First-principles data

LuBiO3 (Pna21) by r2SCAN => electronic contribution to the dielectric constant from r2SCAN 5.13